DFT results

According to r²SCAN+D4, Li2VO3(OH) [P21] has an average volume per atom of 10.2 Å³/atom.